HfNb5C4 (C2/m), (11-2) surface
functional: r2SCAN
vacuum work function: 3.83 eV

Nb3Al2N(100) slab (P4_132)
functional: r2SCAN
vacuum work function: 3.83 eV

AuCu3-type YSn3(110) slab
functional: r2SCAN
vacuum work function: 3.69 eV

ZrNb5C6(10-1) slab (C2/m)
functional: r2SCAN
vacuum work function: 3.49 eV

MnP-type palladium monogermanide(011) slab (Pnma)
functional: r2SCAN
vacuum work function: 4.67 eV

VFe4Co (P4/mmm), (210) surface
functional: r2SCAN
vacuum work function: 4.21 eV

Hf2Si (I4/mcm), (112) surface
functional: r2SCAN
vacuum work function: 3.53 eV

Ti3Co5 (Cmmm), (201) surface
functional: r2SCAN
vacuum work function: 3.97 eV

HfTiSb(001) slab (I4/mmm)
functional: r2SCAN
vacuum work function: 3.24 eV

kotulskite (palladium monotelluride), (10-11) slab
functional: r2SCAN
vacuum work function: 4.82 eV

CsCl-type HfOs(100) slab
functional: r2SCAN
vacuum work function: 3.33 eV

Ti3C2(01-18) slab (R-3m)
functional: r2SCAN
vacuum work function: 3.64 eV

Pd3B(10-1) slab (C2/m)
functional: r2SCAN
vacuum work function: 4.88 eV

Sc2Co3Si5(011) slab (Ibam)
functional: r2SCAN
vacuum work function: 4.30 eV

MnFe8(10-11) slab (R-3)
functional: r2SCAN
vacuum work function: 3.88 eV

Ni2InO4(100) slab (Fd-3m)
functional: r2SCAN
vacuum work function: 5.32 eV

Cu3Au-type TiZn3(211) slab
functional: r2SCAN
vacuum work function: 3.98 eV

Y4PtTe(001) slab (Pnma)
functional: r2SCAN
vacuum work function: 3.14 eV

Ba2Bi3 (Immm), (100) surface
functional: r2SCAN+rVV10
vacuum work function: 3.07 eV

Co2ZnSi (P4/mmm), (110) surface
functional: r2SCAN
vacuum work function: 4.84 eV

FeSiB (C2/m), (11-1) surface
functional: r2SCAN
vacuum work function: 4.94 eV

HfZnAl2(111) slab (P4/mmm)
functional: r2SCAN+rVV10
vacuum work function: 4.59 eV

LiFe6Ge4 (R-3m), (01-12) surface
functional: r2SCAN
vacuum work function: 4.16 eV

TaNb2B2 (P4/mbm), (201) surface
functional: r2SCAN
vacuum work function: 4.31 eV